Calculated properties

Within GGA-PBE, Ga2InP3 in R3, rhombohedral (under 4.5 GPa pressure) is found to have a cell length a of 6.772 Å, a c-axis lattice parameter of 19.37 Å, a density ρ of 4.497 g/cc, an average distance from each atom to its closest neighbor of 2.368 Å, a minimum distance from Ga to its nearest neighbors of 2.317 Å and a maximum first-shell bond length around gallium of 2.391 Å. Within GGA-PBEsol, Ni3Pd3FeMn in P-4m2, tetragonal (under uniaxial strain of +1% in the [110] direction) is found to have an average DOS within approximately ±0.2 eV of the Fermi level of 0.687 states/eV per atom, a spin polarisation in the vicinity of the Fermi level of -53.73 % and a largest atomic spin magnetic moment of 3.544 Bohr magnetons.